Calculated properties

Compound & Symmetry & Functional & Result \\
\hline
MgTa$_2$S$_4$ & Pnnm & PET-MAD-S 1.6+D3(BJ) (machine-learned potential) & formation energy -1.49 eV/atom \\
MgMoF$_6$ & C2/m & r²SCAN+D3(BJ) & volume 12.6 Å³/atom \\